## interstitial H near the interface of monoclinic HfO2(001) on amorphous SiO2, 0.5 Å into the amorphous SiO2 from interface 2, bonded to 1 O at charge +1, bonded to 2 Hf at charge -1
HISS results
remark: one site in one model; shallow levels aren't counted
stable charge q for EF at the VBM of monoclinic HfO2: 1 e
stable charge with the Fermi level at the CBM of monoclinic HfO2: -1 e